Calculated properties

We ran r2SCAN meta-GGA on the RbAlTi3O8(0 0 1) surface (Cm) (remark: may be polar) and found that its specific surface energy is 1.0 J/m2. When Ti(SeO3)2 (P21/c) (gap: HSE06, wavelength: 589, thickness: 500) is calculated with r²SCAN with independent particles and HSE06's gap, where absorption reaches 1 per μm, the photon energy at which the absorption coefficient reaches 1 μm⁻¹ is 4.19 eV. When Mg2PdIn (F-43m) is calculated with r2SCAN meta-GGA, the rigidity modulus is 20 GPa and the Young's modulus E is 56 GPa. We ran a photodiode's simulation (drift-diffusion, with HSE06's gap and carriers and r²SCAN+rVV10's spectrum) on BiInSe3 (R3m) and found that its bandwidth (BW) as a photodiode is 3.99 GHz, its bandwidth-efficiency product is 3.98 GHz, its saturation photocurrent per unit area is 869.3 A/cm² and its quantum efficiency at a wavelength of 850 nm is 100 %.